| Compound | Space group | Functional | Remark | Energy of mixing from AlN and AlAs in the P63mc structure [meV/atom] |
|---|---|---|---|---|
| Al6AsN5 | P31m | LAK | doubtful: it includes the strain energy of another functional's geometry | 202.9 |